formula & case & theory & remark & energy change from the bare film (per cell, taking up H2O, negative if favorable) [eV] \\
\hline
a free-standing (011) film of 12 cation layers cut from polar orthorhombic (Pca21) HfO2 & polar axis c, with 3 H2O taken up on each face and 1 × (H⁺ taken off on the positive face and H⁺ added on the negative face) per 37 Å² cell & r²SCAN+rVV10 & not checked against measurements; the bare film is only metastable & -11.168 \\